DFT results

| Compound | Space group | Functional | Minimum optical phonon frequency ω_min at the Γ point (imaginary modes negative) [cm^-1] |
|---|---|---|---|
| Co2RuTa | I4/mmm | MACE-MPA-0 (machine-learned potential) | 115.4 |
| Au2Ag12In5 | C2/m | DFT (PBEsol) | 33.76 |
| ordered Ta0.25Nb0.75Ru | P4/mmm | PET-OMAD-S (machine-learned potential) | 46.13 |
| Sn5GaMg4 | P4/mmm | PET-OMat-S (machine-learned potential) | 16.01 |
| Cu3AgCo3 | R3m | PET-OMat-S (machine-learned potential) | 41.51 |
| Ni5Pt2 | C2/m | MACE-MPA-0 (machine-learned potential) | 94.96 |
| Sb6S2Se2Te5 | C2/m | rVV10 | -27.74 |
| Pb2MgS2Se | P-3m1 | SevenNet-l3i5 (machine-learned potential) | 40.30 |
| InNiCoHf | F-43m | DFT (PBEsol) | 145.2 |
| Ni5Co | P4/mmm | EAM (force field) | 92.96 |
| Al4GaAg2 | R-3m | DFT (PBEsol) | 55.34 |
| GaV4Ge | P4/mmm | PET-OMat-S (machine-learned potential) | 127.9 |